Q: What does LDA+SOC give for ReMoS2Se2 (P3m1)?
A: The density of states at the Fermi level is 0.505 states/eV per atom.

Q: What does DFT (PBEsol) give for TiMo (#65)?
A: The density of states at the Fermi level is 1.200 states/eV per atom and the mean Fermi velocity is 4.430 10⁵ m/s.